{"compound": "elpasolite Cl₆Cs₂LaLi", "system": "pressure: 4 GPa", "method": "DFT (PBE)", "lowest optical phonon at the zone centre (negative if imaginary) [cm⁻¹]": 20.43, "mean electronic relative permittivity": 3.134}
{"compound": "In5P3As2", "space_group": "I-4m2", "method": "SevenNet-0 (machine-learned potential)", "lowest optical phonon at the zone centre (negative if imaginary) [cm⁻¹]": 42.03}
{"compound": "Ca₂O₄Sn", "space_group": "Pbam", "system": "ε = -1.5% along [001], all other strain components zero", "method": "PET-MAD-S 1.6+D3(BJ) (machine-learned potential)", "lowest optical phonon at the zone centre (negative if imaginary) [cm⁻¹]": 107.0}
{"compound": "K4AgCl5", "space_group": "Immm", "method": "PET-OMat-S (machine-learned potential)", "lowest optical phonon at the zone centre (negative if imaginary) [cm⁻¹]": -65.81}
{"compound": "Co₂MoTi", "space_group": "Fm3̄m", "method": "PET-OMat-S (machine-learned potential)", "lowest optical phonon at the zone centre (negative if imaginary) [cm⁻¹]": 166.7}
{"compound": "Sc₂Se₄Sn", "space_group": "I4̄m2", "method": "PET-MAD-S 1.6 (machine-learned potential)", "lowest optical phonon at the zone centre (negative if imaginary) [cm⁻¹]": 43.96}
{"compound": "Al₄FeHgSe₈", "space_group": "F4̄3m", "method": "MACE-MPA-0 (machine-learned potential)", "lowest optical phonon at the zone centre (negative if imaginary) [cm⁻¹]": 55.34}
{"compound": "orthorhombic H₂NNa", "system": "under uniaxial strain of +4.5% in the [001] direction", "method": "DFT (PBEsol)", "lowest optical phonon at the zone centre (negative if imaginary) [cm⁻¹]": -31.26, "mean electronic relative permittivity": 2.586, "long-wavelength refractive index (mean over directions)": 1.608}
{"compound": "rock-salt CV", "space_group": "Fm3̄m", "system": "-0.8% (001) biaxial strain", "method": "GFN1-xTB (tight binding)", "lowest optical phonon at the zone centre (negative if imaginary) [cm⁻¹]": 417.4}
{"compound": "L12 PdCu3", "space_group": "Pm-3m", "system": "+2% biaxial strain in the (111) plane", "method": "r2SCAN meta-GGA", "lowest optical phonon at the zone centre (negative if imaginary) [cm⁻¹]": 129.6}
{"compound": "CoFeO₅Ti", "space_group": "Cm", "method": "PET-OMat-S (machine-learned potential)", "lowest optical phonon at the zone centre (negative if imaginary) [cm⁻¹]": 126.9}
{"compound": "Tl2AgTiF6", "space_group": "Fm-3m", "method": "SevenNet-l3i5 (machine-learned potential)", "lowest optical phonon at the zone centre (negative if imaginary) [cm⁻¹]": -65.02}
{"compound": "B₄GaP₅", "space_group": "Cm", "method": "GFN1-xTB (tight binding)", "lowest optical phonon at the zone centre (negative if imaginary) [cm⁻¹]": 73.12}
{"compound": "MgO₆Si₂Zn", "space_group": "Cm", "method": "rigid-ion Morse (force field)", "lowest optical phonon at the zone centre (negative if imaginary) [cm⁻¹]": -164.1}
{"compound": "Cu₃Mn₃PSb₂", "space_group": "P3m1", "method": "SevenNet-0 (machine-learned potential)", "lowest optical phonon at the zone centre (negative if imaginary) [cm⁻¹]": -41.97}
{"compound": "cubic Laves phase Co₂Lu", "method": "CHGNet 0.3.0 (machine-learned potential)", "lowest optical phonon at the zone centre (negative if imaginary) [cm⁻¹]": 62.00}